{"compound": "cubic Br₆MnNaRb₂", "space_group": "Fm3̄m, No. 225", "method": "r2SCAN+U+rVV10", "mean atomic volume [Å³/atom]": 30.9}
{"compound": "monoclinic As₄HfPd₄TiZr", "space_group": "Pm, No. 6", "method": "DFT-r2SCAN", "electric field gradient Vzz at Hf [×10²¹ V/m²]": 10.1, "electric field gradient asymmetry η at the hafnium nucleus": 0.79, "modulus of the hafnium nuclear quadrupole coupling e²Qq/h [MHz]": 822, "highest nuclear quadrupole resonance frequency of hafnium [MHz]": 164, "electric field gradient Vzz at Zr [×10²¹ V/m²]": -3.14, "electric field gradient asymmetry η at the zirconium nucleus": 0.03}
{"compound": "monoclinic AgCLa₄", "space_group": "C2/c, No. 15", "method": "DFT-r2SCAN", "mean atomic volume [Å³/atom]": 28.8}
{"compound": "tetragonal GeY", "space_group": "I4₁/amd, No. 141", "method": "DFT-r2SCAN", "enthalpy of formation [eV per atom]": -0.95}
{"compound": "orthorhombic CdCr₂SSe₃", "space_group": "Imm2, No. 44", "method": "DFT-r2SCAN", "sulfur site moment [Bohr magnetons]": -0.08}
{"compound": "tetragonal In₃Mg₄Pd", "space_group": "P4/mmm, No. 123", "method": "DFT-r2SCAN", "electronic DOS at the Fermi energy [per eV per atom]": 0.36}
{"compound": "monoclinic O₅PaPt", "space_group": "C2/c, No. 15", "method": "DFT-r2SCAN", "calculated VBM–CBM gap [eV]": 0.00}
{"compound": "tetragonal FeMn₄Zr₅", "space_group": "P4/mmm, No. 123", "method": "DFT-r2SCAN", "magnetic moment [μ_B/atom]": 1.16}
{"compound": "monoclinic As₄HfNiPd₃Ti₂", "space_group": "Pm, No. 6", "method": "DFT-r2SCAN", "Pd 4d orbital occupancy per atom": 9.1, "palladium 4d band centre (filled states only, Fermi level at zero) [eV]": -3.89, "As 4s orbital occupancy per atom": 1.6, "arsenic 4s band centre (filled states only, Fermi level at zero) [eV]": -12.18, "As 4p orbital occupancy per atom": 3.8, "arsenic 4p band centre (filled states only, Fermi level at zero) [eV]": -4.30}
{"compound": "monoclinic Lu₂O₆W", "space_group": "P2/c, No. 13", "method": "DFT-HSE06", "calculated VBM–CBM gap [eV]": 4.74}
{"compound": "rhombohedral AcCe₃K₄Se₈", "space_group": "R3̄m, No. 166", "method": "r2SCAN+rVV10", "Js [T]": 0.023}
{"compound": "HfNb2Mo8", "space_group": "C2/m", "method": "DFT-r2SCAN", "enthalpy of formation [eV per atom]": -0.07}